Computed values

At the r2SCAN+rVV10 level, a Hf-for-Yb substitution (HfYb) in YbH2O2Cl (P21/m) (with 25% hafnium) shows an electronic density of states near the Fermi level (within about 0.4 eV) of 1.791 states/eV per atom.
At the PBEsol+SOC level, PuCoAl (P-62m) shows an electronic density of states near the Fermi level (within about 0.4 eV) of 1.906 states/eV per atom, a maximum site-projected spin moment of 4.291 Bohr magnetons and a maximum absolute local orbital moment of 2.431 Bohr magnetons.
According to DFT (r2SCAN), Ti3CuAl8 (Imm2) has an electronic density of states near the Fermi level (within about 0.4 eV) of 0.420 states/eV per atom.
At the N12 level, TiNi5As (P4/mmm) shows an electronic density of states near the Fermi level (within about 0.4 eV) of 0.515 states/eV per atom.
At the HISS level, a neutral vacancy on the Zr sublattice (VZr) (site 1 of 3) in Zr3Nb4N7 (Cm) (42-atom supercell) shows an electronic density of states near the Fermi level (within about 0.4 eV) of 0.126 states/eV per atom.
According to DFT (r2SCAN), a neutral S vacancy (site 4 of 4) in Sn4S4Se3Te (Pm) (24-atom cell) has an electronic density of states near the Fermi level (within about 0.4 eV) of 0.089 states/eV per atom.
According to MS-B86bl, a neutral vacancy on the Al sublattice (VAl) (site 1 of 5) in Ag5Al7 (Pm) (24-atom supercell) has an electronic density of states near the Fermi level (within about 0.4 eV) of 0.310 states/eV per atom.
At the DFT (r2SCAN) level, a neutral vacancy on the C sublattice (v_C) in TiVCSi (Pmm2) (32-atom supercell) shows an electronic density of states near the Fermi level (within about 0.4 eV) of 0.631 states/eV per atom.
At the DFT (PBEsol) level, CaLa3Te4 (P63/mmc) shows an electronic density of states near the Fermi level (within about 0.4 eV) of 0.580 states/eV per atom, a Voigt–Reuss–Hill shear modulus of 20.16 GPa, an aggregate Young's modulus Y (VRH) of 53.75 GPa, a C11 of 69.97 GPa, a C12 of 39.40 GPa and a C13 of 48.11 GPa.
According to DFT (PBEsol), a neutral vacancy on the Ru sublattice (VRu) in Y3Ru2Al9 (Immm) (28-atom supercell) has an electronic density of states near the Fermi level (within about 0.4 eV) of 0.427 states/eV per atom.
At the DFT (r2SCAN) level, a neutral Ti-on-W antisite defect (TiW) (next to 2 Ti and 6 W) in Ti3W5 (C2/m) (24-atom supercell) shows an electronic density of states near the Fermi level (within about 0.4 eV) of 0.976 states/eV per atom.
According to DFT (r2SCAN), a neutral vacancy on the Sc sublattice (VSc) (next to 1 As, 2 Bi and 3 Se) in Sc4BiAsSe2 (P2/m) (32-atom supercell) has an electronic density of states near the Fermi level (within about 0.4 eV) of 0.380 states/eV per atom.
At the DFT (r2SCAN) level, a Si-for-Al substitution (SiAl) (next to 8 Al and 2 Ga) in AlGa (Amm2) (site fraction 1/15) shows an electronic density of states near the Fermi level (within about 0.4 eV) of 0.357 states/eV per atom.
At the DFT (PBEsol) level, a Sn-for-Si substitution (SnSi) in B20 NiSi (with 6.25% tin) shows an electronic density of states near the Fermi level (within about 0.4 eV) of 0.373 states/eV per atom.
According to hybrid DFT (HSE06), MnCo2Zn (Fm-3m) has an electronic density of states near the Fermi level (within about 0.4 eV) of 0.316 states/eV per atom, a spin polarization around the Fermi energy of -17.23 % and a maximum site-projected spin moment of 3.548 Bohr magnetons.
According to DFT (PBEsol), a neutral O interstitial in W5Mo3 (Pmm2) (32-atom cell) (remark: doubtful: the cell isn't fully relaxed) has an electronic density of states near the Fermi level (within about 0.4 eV) of 0.559 states/eV per atom.